With RPBE, we obtain for O diffusion along the (11-21)[1-100] symmetric tilt grain boundary in hcp Ru (remark: the same calculation in r2SCAN missed its lab check) a segregation energy from its most stable site in bulk Ru (negative if bound) of -0.57 eV.